Computed values

Formula, Space group, Case, Method, Remark, Result
LiMgN (lithium magnesium nitride), P42/mmc, -, PET-OMat-S+D3(BJ) (machine-learned potential), -, E_form -0.77 eV/atom
MnCrGe2, Fm-3m, -, DFT (LDA), -, a 5.805 Å; D_calc 8.563 g cm⁻³; mean distance to the closest neighbouring atom 2.514 Å; shortest interatomic distance d_min 2.514 Å
(110)-oriented Li3Au surface, Fm-3m, 6.6 Å thick layer, MACE-MPA-0 (machine-learned potential), -, γ_surf 0.57 J/m²
Ga4TeSeS2, P3m1, "Al_Ga (site 4 of 4), 1 out of 16", PBE+D3(BJ), doubtful, energy of substitution -0.43 eV
Ge7Si5, P3m1, -, rSCAN, -, E_form 0.04 eV/atom
CaZrCo4Si4, C2/m, "neutral V_Si (site 1 of 2), 30 atoms/cell", DFT (r2SCAN), -, density of electronic states g(E) within roughly 0.4 eV on either side of the Fermi level 0.564 states/eV per atom
In2AlAs2Sb, Imm2, -, PET-OMAD-S+D3(BJ) (machine-learned potential), without LO-TO splitting, highest Γ-point phonon frequency 337 cm^-1
orthorhombic MnP, Pnma, "(001) surface, 11.7 Å film", DFT (PBE), -, net spin moment 0.85 μ_B/atom
τ-Ni23B6, -, "Pt_Ni (next to 4 Ni), 1 out of 23", DFT (PBE), -, a 10.49 Å; average distance from the dopant site to its 4 nearest neighbors 2.474 Å; lattice volume change on a per-atom basis 1.330 %
SnHfGeSiO8, Pmmm, -, DFT (PBE), -, isotropic aggregate VS 3.915 km s⁻¹; Debye temperature from elastic constants 585.2 K
(10-10)-oriented Cd6Te5Se surface, P31m, 13.9 Å thick layer, SCAN, -, electron affinity 4.15 eV
(010)-oriented Ta2Mo3 surface, Fmmm, 9.2 Å thick layer, DFT (r2SCAN), doubtful: it includes the strain energy of another functional's geometry, γ_surf 2.78 J/m²
TaMo5, P4/mmm, -, PW91, -, density of electronic states g(E) within roughly 0.4 eV on either side of the Fermi level 0.577 states/eV per atom
MgZn3O4, P3m1, "N substituting for O (site 1 of 4), 1 in 16", DFT (r2SCAN), -, max. atomic spin moment ms 0.428 μB
B2 cobalt monoaluminide, Pm-3m, "neutral V_Al, 32 atoms/cell", DFT (PBEsol), -, mean radial displacement of the defect's first coordination shell (positive outward) -0.014 Å; largest displacement of a host atom 0.038 Å
(11-20)-oriented In4GaP2As3 surface, R3m, 8.4 Å thick layer, PBE+D3, -, electron affinity 3.93 eV